Computed values

compound	space group	system	method	remark	result
Si	C2/m	+3.6% biaxial strain in the (010) plane	HSE06 hybrid DFT	-	lowest optical phonon at the zone centre (negative if imaginary) 115.5 cm⁻¹
Ge₄HfNb₄Ti₂Zr	Amm2, No. 38	+1% [100] uniaxial strain	MACE-MPA-0 (machine-learned potential)	-	energy relative to the unstrained cell 1.427 meV/atom; uniaxial stress, positive in tension 2.515 GPa
AsC₂GaMn₄	P6̄m2, No. 187	-	SCAN	-	energy of formation -0.13 eV per atom
IrMo₄Ti₅	P4/mmm, No. 123	-	MACE-MPA-0 (machine-learned potential)	-	shear modulus (Hill average) 25.38 GPa; Young's modulus (Hill average) 72.03 GPa; elastic constant C11 203.8 GPa; elastic constant C12 128.8 GPa; elastic constant C13 107.9 GPa; elastic constant C33 233.1 GPa
CaPt₄Sb₄Sr	P4mm, No. 99	+3% (001) biaxial strain	OFR2	-	volume 23.2 Å³ per atom
Bi₂Cd	P3̄m1, No. 164	-	PBEsol+D3	-	density of states within about 0.2 eV of the Fermi level 0.465 states/eV per atom; mean Fermi velocity 7.517 10⁵ m/s
Fe₂NiPt₂Rh₃	Pmm2, No. 25	-	r2SCAN meta-GGA	doubtful	density of states within about 0.2 eV of the Fermi level 0.992 states/eV per atom
ScAg5	C2/m	-1% biaxial strain in the (010) plane	r2SCAN meta-GGA	-	volume 17.8 Å³ per atom
Al₂C₆Cl₁₀N₂S₄	P1̄, No. 2	-	r2SCAN+D3(BJ)	-	calculated band gap 0.91 eV
Ba₆SSe₃Te₂	C2/m, No. 12	-2.4% (100) biaxial strain	PET-OMat-S+D3(BJ) (machine-learned potential)	-	energy relative to the unstrained cell 14.25 meV/atom; mean in-plane stress, positive in tension -2.704 GPa
Al₂CoFeIr₂Zr₂	P4̄m2, No. 115	+1% [001] uniaxial strain	DFT (PBEsol)	-	density of states within about 0.2 eV of the Fermi level 0.322 states/eV per atom; spin polarisation near the Fermi level -6.34 %; largest spin moment on one atom 0.949 μB; energy relative to the unstrained cell 0.645 meV/atom; uniaxial stress, positive in tension 1.546 GPa
Ba₂Ge₃H₃In₃Sr	R3, No. 146	fixed Ba₂SrIn₃Sn₃H₃ cell	HSE06 hybrid DFT	-	calculated smallest direct gap 0.378 eV; median energy of the optical transitions 2.439 eV
Al₅Ru	P3̄m1, No. 164	-	MACE-MPA-0 (machine-learned potential)	-	volume 15.7 Å³ per atom
BaPdSn₂	Cmcm, No. 63	-	PET-MAD-S 1.6 (machine-learned potential)	-	bulk modulus 50 GPa
AlGeMn₆	P6̄m2, No. 187	-	r2SCAN meta-GGA	not the ground state	energy of formation -0.11 eV per atom
Ag₃AlB₈	P6/mmm, No. 191	-	PET-MAD-S 1.6 (machine-learned potential)	-	energy of formation 0.34 eV per atom